At the r2SCAN+rVV10 level, IrSc$_{3}$O$_{7}$ (C222$_{1}$) shows a volume of 11.1 Å³/atom.